DFT results

Al2SbI [P-6m2] was studied in PET-OMAD-S (machine-learned potential) (remark: doubtful: it includes the strain energy of another functional's geometry), where its formation enthalpy equals 0.2 eV per atom.